Simulation summary

At the PBEsol0 level, a neutral Se vacancy (site 3 of 4) in Sn3PtSe8 (P2/m) (24-atom cell) shows a calculated max. energy gap near E_F of 1.583 eV and a calculated energy of the lowest unoccupied state relative to the highest occupied state of 1.583 eV.